Formula, Symmetry, Functional, Mean atomic volume [Å^3/atom]
Ca2ScNbO6, Fm-3m, DFT (r2SCAN), 12.9
BeGaB, F-43m, hybrid DFT (HSE06), 10.3
Ti₂HfS₆, "P3̄1m, #162", HSE06+D3(BJ), 19.0
GeSiO₄, "Cmmm, #65", r2SCAN+rVV10, 8.5